orthorhombic CuF8Mn2Sr (space group Cmmm), at the lattice parameters of SrCuFe2F8
functional: DFT (PBEsol)
net spin moment: 0.75 μB/atom

tetragonal Fe6GaMg (space group P4/mmm)
functional: DFT (PBEsol)
net spin moment: 1.77 μB/atom

μ-Co7Nb6 (space group R-3m), under 5 GPa
functional: r2SCAN meta-GGA
net spin moment: 0.63 μB/atom

tetragonal Al5CoIr4 (space group P4/mmm), +1.2% (001) biaxial strain
functional: DFT (PBEsol)
net spin moment: 0.04 μB/atom

trigonal Mo2Se2Te4V (space group P3m1)
functional: r²SCAN+rVV10
net spin moment: 0.12 μB/atom

cubic BaCo4InO7 (space group F-43m)
functional: r2SCAN meta-GGA
net spin moment: 1.00 μB/atom

monoclinic CrF5Mn (space group C2/c)
functional: HSEsol
net spin moment: 1.14 μB/atom

RuCuPtAl (space group F-43m)
functional: DFT (PBEsol)
remark: doubtful
net spin moment: 0.17 μB/atom

tetragonal InNp2Pt2 (space group P4/mbm)
functional: r2SCAN meta-GGA
remark: not the ground state
net spin moment: 1.51 μB/atom

tetragonal Cd4MnPd5 (space group P4/mmm), ferromagnetically ordered
functional: v2-sregTM
net spin moment: 0.43 μB/atom

MnCu4ZnAlGa (space group P4/mmm), on the lattice of MnCu4ZnInGa
functional: TM
net spin moment: 0.45 μB/atom

MgCu2-type Fe2Zr, -0.5% (001) biaxial strain
functional: r2SCAN meta-GGA
net spin moment: 1.11 μB/atom
expt.: unstrained Fe2Zr (C15, Fd-3m): saturation moment per atom = 1.07 μB (4.2 K)